DFT results

According to r²SCAN ΔSCF on r²SCAN+rVV10 geometries, a surface Hf atom (bonded to 6 O, and to I of the adsorbate; 1.4 Å below the adsorbate-free surface's top heavy atom; one of 4 alike) beside reacted TiI4 (split into I3Ti (on Hf and O) and I (on Hf)) on bare m-HfO$_2$($\bar{1}$11) surface (areal coverage of 0.76 per square nanometer) (remark: its lab check passed, but had no case like this; other products may be lower; less sure for a transition metal in a compound) has a Hf 4f7/2 relative binding energy (substrate line set to zero) of 0.15 eV, an initial-state part of BE(Hf 4f7/2) − BE(substrate Hf 4f7/2) of 0.22 eV and a core-hole screening contribution to the Hf 4f7/2 BE shift relative to the substrate signal of -0.07 eV.